First-principles data

According to PBE, a neutral oxygen vacancy defect (next to 2 Ti) in Pb₃Ti₂SnO₉ (space group Cmm2) (30-atom supercell, elemental reference states) has a ΔEf of 4.67 eV.
According to HSE06@PBE, a (100) slab of β-lithium gallate (8.1 Å thick) has an ionization potential of 6.99 eV.
At the r2SCAN+rVV10 level, a (110) slab of Heusler VMn₂Al (space group Fm-3m) (8.2 Å thick) (remark: doubtful) shows a magnetic moment per atom of 0.99 Bohr magnetons per atom.
At the revPBE level, InZnSiN₃ (space group Cc) shows a harmonic mean of the directional hole effective masses of 0.826 mₑ.
According to PBEsol, a neutral oxygen vacancy defect (site 2 of 2) in honeycomb sodium iridate (supercell of 36 atoms) has an avg. 1NN radial relaxation around the defect (+ outward, − inward) of -0.006 Å and a greatest distance moved by any host atom of 0.188 Å.
According to PET-OMat-S+D3(BJ) (machine-learned potential), copper tantalum telluride (space group P-43m) has a ΔHf of -0.17 eV/atom.
According to PBE, molybdenum substituting for tantalum (site 3 of 3) in Ta₃VO₁₀ (space group Amm2) (1/9 substitution) has a total spin moment ms of the cell of 1 μ_B and a maximum site-projected spin moment of 0.924 μ_B.
According to PBEsol, a (11-20) slab of TiBi₂AlO₆ (space group R-3) (11.1 Å thick) has an electron affinity (EA) of 3.66 eV.